{"compound": "hydroxylated monoclinic HfO2(001) surface (7.6 bridging OH/nm²)", "system": "Hf atom (in C7H11HfN; bonded to N and 5 C, and to 3 O of the surface) of the adsorbed product of the step O-H* + O-Hf(C5H5)(NMe2)2* → (O)2Hf(C5H5)(NMe2)* + HNMe2 (earlier: HfCp(NMe2)3 binds at O-H and loses NMe2 as HNMe2), coverage 0.95 per nm²", "method": "r²SCAN on r²SCAN+rVV10 geometries", "remark": "the product may have lower forms", "ground-state Bader charge of Hf [e]": 2.44, "final-state partial charge on Hf from Bader analysis, including the charge of the core hole [e]": 2.47, "screening electrons gained by the adsorbate with the core hole (Bader count, which overstates charge transfer)": 0.47}